compound & symmetry & case & theory & remark & result \\
\hline
CsRbAg6S4 & C2/m & - & HISS+SOC & - & hole mass (harmonic mean over directions) 0.656 m_e \\
RbAlS2 & C2/c & - & DFT (PBEsol) & - & hole mass (harmonic mean over directions) 1.563 m_e; shear modulus (Hill average) 8.88 GPa; Young's modulus (Hill average) 22.75 GPa; median energy of the optical transitions 7.015 eV; Poisson's ratio (Hill average) 0.282; longitudinal speed of sound in a polycrystal 3.324 km/s \\
In6TeSe2S12 & I4/m & - & LMBJ & - & hole mass (harmonic mean over directions) 2.350 m_e \\
CsRbHg3Sn2S8 & P1 & - & r²SCAN+D3(BJ)-ATM & doubtful & hole mass (harmonic mean over directions) 1.264 m_e \\
Hf2Pt2InSb & I-42d & - & r2SCAN meta-GGA & - & hole mass (harmonic mean over directions) 0.394 m_e \\
In2Se5 & I4/m & - & MS0 & - & hole mass (harmonic mean over directions) 0.725 m_e \\
CdCl2 & R-3m & sheet, 1 layer & GLLB-SC & - & hole mass (harmonic mean over directions) 1.230 m_e \\
CaLaAsSe & R3m & - & r²SCAN+SOC & - & hole mass (harmonic mean over directions) 0.646 m_e \\